First-principles data

Compound, Space group, System, Theory, Computed energy gap [eV]
NiPd5Si3, I-4m2, [100] axis strained uniaxially by -0.5%, HSEsol, 0.00
HfPtSe6Sn, R3, -, HSE12, 1.78
Sc3GaAl3N7, R3m, +2% uniaxial strain along [1-100], rSCAN, 1.40
BaCaS4Sr2, Cmmm, -2% (001) biaxial strain, PBEsol+D3, 1.95
ordered LaGe0.25Si0.75, Pmm2, +1.5% (001) biaxial strain, HISS, 0.00
ordered Sr0.5Ca0.5S2, C2/m, -, B1WC, 1.45
H4CuO2F2, C2/m, -, HSE12s, 6.46
AuCaCdLa, F-43m, constrained to the CaLaAuZn lattice, DFT-HSE06, 0.00
Nb8TaZr3, R3m, +1% (10-10) biaxial strain, GAM, 0.00
F3Kr, P21/c, pressure: 0.5 GPa, GW (G0W0@PBEsol), 6.20
AlF6Rb3, I4/mmm, -, GW (G0W0@HSE06), 9.81
AlInS2Te, Cm, -, HSE12s, 1.12
AcBi2Li2Na, P-3m1, constrained to the NaLi2AcSb2 lattice, DFT-HSE06, 0.60
HfLu2O6Sr, R-3, -, DFT-r2SCAN, 4.52
sodium carbonate, P63/mmc, "-1.5% biaxial strain parallel to (0001), zero out-of-plane strain", DFT-HSE06, 5.04
C2Ta3, Cmcm, -, DFT-HSE06, 0.00